Calculated properties

rhombohedral barium metatitanate (R3m, #160), external pressure of 8 GPa by vdW-DF-cx => computed smallest direct gap 2.000 eV; vs experiment: BaTiO3 (tetragonal, P4mm) at ambient pressure: smallest direct gap 3.05 eV (single crystal, 298 K, from k^2 extrapolation, optical absorption edge)
orthorhombic osmium diboride, external pressure of 3 GPa by DFT-HSE06 => density of states within about 0.2 eV of the Fermi level 0.132 states/eV per atom
Hg2Zn3S2Te3 (Imm2, #44), uniaxial ε_[100] = +2%, ε_⊥ = 0 by DFT-PBEsol => lowest optical phonon at the zone centre (negative if imaginary) 13.48 cm⁻¹
MgZrMn4 (F-43m) by PBEsol+SOC => density of states within about 0.2 eV of the Fermi level 1.260 states/eV per atom
Ge5Si (P2_1, #4) by PET-OMat-S (machine-learned potential) => energy of formation 0.16 eV/atom
MgZnCd5Te7 (Cm, #8) by DFT-r2SCAN => mean electron mass 0.11 m_e
Ba4ZnCd (Cmmm) by r²SCAN+SOC => energy of formation -0.20 eV/atom
CoNi2Zn3 (P4/mmm, #123) by DFT-HSE06 => lowest optical phonon at the zone centre (negative if imaginary) 128.5 cm⁻¹
PdInSn (F-43m) by DFT (LDA) => volume 21.5 Å³/atom
Hf4NbMoC6 (C2/m) by DFT-HSE06 => volume 11.8 Å³/atom
KGeP (P3m1) by DFT-PBEsol => volume 24.8 Å³/atom
VNbW2C2 (Pm, #6) by DFT-PBEsol => longitudinal speed of sound in a polycrystal 6.421 km/s, transverse speed of sound in a polycrystal 3.671 km/s, elastic Debye temperature 526.7 K